DFT (r2SCAN) gives a neutral Mo-site vacancy (V_Mo) (site 3 of 5) in WMo14Al (space group P4/mmm, No. 123) (calculated in a cell of 32 atoms) an average nearest-neighbor outward relaxation at the defect site of -0.020 angstrom and a displacement d_max of the most displaced host atom of 0.023 angstrom.

DFT (r2SCAN) gives a neutral Al-on-Zn antisite in Cu3ZnAl2 (space group Imma) (24-atom cell) an average nearest-neighbor outward relaxation at the defect site of -0.012 angstrom and a displacement d_max of the most displaced host atom of 0.019 angstrom.

DFT (r2SCAN) predicts that a neutral Ag-site vacancy (V_Ag) (site 1 of 10) in Ag10In3SnSb2 (space group Pm, No. 6) (calculated in a cell of 32 atoms) has an average nearest-neighbor outward relaxation at the defect site of -0.050 angstrom and a displacement d_max of the most displaced host atom of 0.294 angstrom.

DFT (r2SCAN) gives a neutral Zr-on-In antisite defect (Zr_In) (site 1 of 2) in Zr3In (space group P6_3/mmc, No. 194) (calculated in a cell of 32 atoms) an average nearest-neighbor outward relaxation at the defect site of 0.000 angstrom and a displacement d_max of the most displaced host atom of 0.011 angstrom.

DFT (r2SCAN) gives a neutral Yb-site vacancy (V_Yb) in YbHg (space group Pm-3m, No. 221) (calculated in a cell of 32 atoms) an average nearest-neighbor outward relaxation at the defect site of 0.000 angstrom and a displacement d_max of the most displaced host atom of 0.060 angstrom.

DFT (r2SCAN) gives a neutral Rh-site vacancy (V_Rh) in CaRhCu4 (space group F-43m, No. 216) (calculated in a cell of 24 atoms) an average nearest-neighbor outward relaxation at the defect site of 0.042 angstrom and a displacement d_max of the most displaced host atom of 0.093 angstrom.

DFT (r2SCAN) predicts that a neutral Ge-on-Ni antisite defect (Ge_Ni) (11-fold site) in HfNi3Ge2 (space group P6_3/mmc, No. 194) (calculated in a cell of 36 atoms) has an average nearest-neighbor outward relaxation at the defect site of 0.030 angstrom and a displacement d_max of the most displaced host atom of 0.273 angstrom.

r2SCAN+rVV10 gives a neutral Sn vacancy (site 3 of 3) in Sn4Ge4SSe7 (space group Pm) (32-atom cell) an average nearest-neighbor outward relaxation at the defect site of 0.033 angstrom and a displacement d_max of the most displaced host atom of 0.643 angstrom.